Q: What does hybrid DFT (HSE06) give for CuPN2 (I-42d)?
A: The magnetic moment is 0.0 μB/atom.

Q: What does r2SCAN+U give for SrLu2O4 (Cmcm)?
A: The magnetic moment is 0.0 μB/atom.